* α-cristobalite SiO2(101) with 4.9 single silanols per nm², band of the O-H stretch of weakly hydrogen-bonded OH bonded to Si (the lower in wavenumber of 2 such; 2 modes per cell) at the reacting site after the step O-SiMe3* + AlCl3 → O-AlCl2* + SiMe3Cl (earlier: SiMe3(NMe2) binds at O-H and loses NMe2 as HNMe2), 1.6 nm² cell: PBEsol (remark: not checked against measurements; the product may have lower forms; rough, from few k-points) infrared band strength per cell, summed over the two in-plane axes 1300 km/mol